compound	space group	method	total energy with respect to the MoSi2 structure type [meV/atom]
hexagonal tungsten disilicide	P6_222	MACE-MPA-0 (machine-learned potential)	72.00